Calculations on an In atom (bonded to 4 O; to 5 O without the defect; 2.41 Å from the defect) at an O vacancy holding one H (charge +1; as H on metal; the missing O was bonded to 2 In and 2 Zn; nearest metals Zn at 1.9 Å, Zn at 2.2 Å, In at 2.4 Å, In at 2.4 Å and Zn at 3.1 Å) in amorphous indium zinc oxide with an atomic In:Zn ratio of 1:3 with HSE06 on r2SCAN geometries (remark: such values missed their lab check, which had only other elements; a learned potential made the glass) yield a ¹¹⁵In nuclear quadrupole coupling constant (C_Q) of 199 MHz. With DFT (r2SCAN), we obtain for an In atom (bonded to 6 O; 2.68 Å from the defect) at interstitial H (charge +1; as a hydroxyl; nearest metals In at 2.5 Å, In at 2.6 Å, In at 2.6 Å, In at 2.7 Å and Ga at 2.8 Å) in amorphous In-Ga-Zn oxide (In:Ga:Zn = 4:1:1) (remark: such values missed their lab check, which had only other elements; a learned potential made the glass) a ¹¹⁵In nuclear quadrupole coupling constant (C_Q) of -106 MHz and an EFG tensor asymmetry of 0.81.